Q: What does r2SCAN+rVV10 give for Rb₃NpPu₂Se₆ [C2/m]?
A: The mean Bader basin volume (Rb) is 28.7 Å³, the mean Bader basin volume (Np) is 22.4 Å³, the mean Bader basin volume (Pu) is 22.1 Å³ and the mean Bader basin volume (Se) is 38.2 Å³.

Task: estimate the r2SCAN+rVV10 result for CuGeSe₃ [C2/m].
Answer: mean Bader basin volume (Cu) 13.6 Å³, mean Bader basin volume (Ge) 15.9 Å³ and mean Bader basin volume (Se) 28.4 Å³

Q: What does r2SCAN+U+rVV10 give for KMnInCl4 [P21/m]?
A: The mean Bader basin volume (K) is 21.2 Å³, the mean Bader basin volume (Mn) is 13.5 Å³, the mean Bader basin volume (In) is 30.5 Å³ and the mean Bader basin volume (Cl) is 34.0 Å³.

Task: estimate the r²SCAN result for Y₈IrGa₂ [C2/m].
Answer: mean Bader basin volume (Y) 22.1 Å³, mean Bader basin volume (Ir) 43.1 Å³ and mean Bader basin volume (Ga) 37.8 Å³